{"compound": "orthorhombic W₂O₅", "space_group": "Pmma", "method": "r²SCAN+U", "computed E_g [eV]": 0.00}
{"compound": "orthorhombic K₃AlSb₂", "space_group": "Ibam", "method": "G0W0 with spin-orbit coupling", "computed E_g [eV]": 1.86}
{"compound": "monoclinic MgMo₃O₆", "space_group": "Cm", "method": "HSE06", "computed E_g [eV]": 1.07}
{"compound": "tetragonal Mn₂Al₃Si₂", "space_group": "I4/mmm", "method": "r2SCAN", "computed E_g [eV]": 0.00}